Formula; Space group; Method; Result
tungsten; Pm-3n; r²SCAN; E_f 0.1 eV per atom
ordered CdTe0.5Se0.5; P-4m2; HSE06; calculated E_gap 1.4 eV